Simulation summary

When N-(trimethylsilyl)dimethylamine on clean Ru(101̄0) (molecular adsorption, coverage 1.09 nm⁻²) is calculated with r2SCAN+rVV10 (remark: at best metastable, as a reacted form is lower in r2SCAN+rVV10), the shortest bond from adsorbate C to surface Ru is 2.60 Å, the shortest bond from adsorbate N to surface Ru is 2.30 Å, the largest change in Si-N bond length on adsorption is 0.079 Å, the largest change in C-N bond length on adsorption is 0.036 Å and the largest change in C-H bond length on adsorption is 0.024 Å.